First-principles data

compound; space group; system; functional; remark; computed band gap [eV]
rubidium silver bismuth bromide (Rb₂AgBiBr₆); Fm-3m; +2% uniaxial strain parallel to [111]; HSE06@PBE; -; 2.13
Sr2PtO4; Cmmm; -; PBE0-1/3; -; 4.21
palladium platinum silicide (PdPt₃Si₄); P-1; -; HISS+SOC; -; 0.00
In₂GaP₂As; Cm; -; hybrid DFT (HSE06); -; 1.20
MnCo₂Mg₃ intermetallic; P4/mmm; -; PBEsol+DMFT; -; 0.00
VHfSe₃Te; Pm; -; r2SCAN+D3(BJ); -; 0.00
Ba₂FeCu₃Ga₁₀ intermetallic; Cm; pressure: 5 GPa; DFT (r2SCAN); -; 0.00
Pb3Cl2Br4; P-3m1; on the lattice of Sn3Cl2Br4; rev-vdW-DF2; -; 2.54
ScAu2Zn; Fm-3m; -; hybrid DFT (HSE06); -; 0.00
InScN2; P-6m2; -; HSE12s; -; 1.31
Rb2InBiBr6; Fm-3m; -; GW (G₀W₀@r2SCAN); -; 1.63
NiCo₃Ge₃Si; R3; biaxial ε∥ = -2.4%, (10-10) plane; hybrid DFT (HSE06); -; 0.00
yttrium platinum boride (YPt₂B₂); Fddd; -; hybrid DFT (HSE06); -; 0.00
ScSiO; C2/m; lattice parameters set to LaSiO values; hybrid DFT (HSE06); doubtful; 0.53
strontium gallium arsenide (SrGa₂As₂); P6₃/mmc; -; hybrid DFT (HSE06); -; 0.37
zirconium manganese germanide (ZrMn₆Ge₆); P6/mmm; 120° spin structure; hybrid DFT (HSE06); -; 0.00